crystal & system & theory & remark & SAM thickness (uncoated surface's top atom to molecules' top atom, H atoms excluded) [Å] \\
\hline
clean Cu(111) & ordered monolayer of the phosphonic acid C12H11O3P (R-PO(OH)2 → RPO3H* + ½ H2, R = biphenyl-4-yl), Γ = 3.64 molecules nm⁻², 1/cell & rev-vdW-DF2 & this kind of calculation missed its lab check & 10.1 \\
surface-hydroxylated alpha-Al$_2$O$_3$(0001) with bridged OH groups at an areal density of 15.3 nm⁻² & ordered monolayer of the aminosilane C14H16F17NSi (O-H* + R-SiMe2(NMe2) → O-SiMe2R* + HNMe2, R = 1H,1H,2H,2H-perfluorodecyl), Γ = 3.41 molecules nm⁻², 2/cell & rev-vdW-DF2 & this kind of calculation missed its lab check & 15.8 \\